{"compound": "amorphous SiO2 with 4.1 OH/nm²", "system": "reaction O-H* + MoO2Cl2 → O-MoO2Cl* + HCl at a full inhibitor layer of butyltrihydroxysilane (bound by Si(nBu)(OH)3 + H* → SiC4H11O2* + H2O; 2.8 per nm²), 1.45 nm² cell", "method": "rev-vdW-DF2//r2SCAN+rVV10", "remark": "not checked against measurements; an unconfirmed saddle; one patch of a glass that a learned potential made; the slab has a lower form", "transition-state energy (relative to the separated reactants) [eV]": 0.55, "activation barrier (from the adsorbed state) [eV]": 1.35}
{"compound": "β-Si3N4(0001) with 6.0 OH and 6.0 NH per nm²", "system": "reaction O-H* + Mo(C6H6)2 → O-Mo(C6H6)(C6H6·H)*, 1.50 nm² cell", "method": "r2SCAN+rVV10", "remark": "this method missed its lab check on barriers; a lower path may exist; a structure isn't fully relaxed; the slab has a lower form", "transition-state energy (relative to the separated reactants) [eV]": 0.87}
{"compound": "bare Ru(0001)", "system": "reaction HfCp(NMe2)3 → C11H22HfN3* + H* (by C-H scission; HfCp(NMe2)3 = (cyclopentadienyl)tris(dimethylamido)hafnium) at a full inhibitor layer of trimethylamine (bound by NMe3 → C3H8N* + ½ H2; 3.2 per nm²), 1.57 nm² cell", "method": "rev-vdW-DF2//r2SCAN+rVV10", "remark": "not checked against measurements; an unconfirmed saddle; the inhibitors move aside, over an unknown barrier", "transition-state energy (relative to the separated reactants) [eV]": 0.83, "activation barrier (from the adsorbed state) [eV]": 1.54, "shift of the transition-state energy by the inhibitor (inhibited less uninhibited surface, each at its best site) [eV]": 3.16}
{"compound": "clean W(110) surface", "system": "reaction SiH2I2 → SiH2I* + I* at a full inhibitor layer of (dimethylamino)trimethylsilane (bound by SiMe3(NMe2) → SiC5H14N* + ½ H2; 2.0 per nm²), 1.48 nm² cell", "method": "rev-vdW-DF2//r2SCAN+rVV10", "remark": "not checked against measurements; the inhibitors move aside, over an unknown barrier; the top may be a constrained point on the way into the layer", "transition-state energy (relative to the separated reactants) [eV]": 0.27}